First-principles data

Calculations on CsFe3(SeO3)2F6 (P-3m1) (at 300 K) with r2SCAN+U yield an a-axis lattice thermal conductivity of 3.0 W/(m·K), a LTC along the b-axis of 3.0 W/(m·K) and a lattice thermal conductivity along the c axis of 0.51 W/(m·K).